[LC-ωPBE-D3(BJ)/SMD//B3LYP-D4] oxidation of Ge(GeH₃)(SiH₃)(OH)-GeH₃ (a cluster analogue of SiGe) at its Ge-Ge linkage by H₂O₂ in aqueous media, concerted oxidation with 3 additional explicit waters, etchant concentration 1 mol L⁻¹ (remark: this method missed its lab check; the change with temperature is unreliable; a lower path may exist; ωB97M-V's barriers for Ge and SiGe are far above those from measured etch rates): log10 of the per-bond transition state theory rate in s⁻¹ at 80 °C in 1 M etchant = -14.1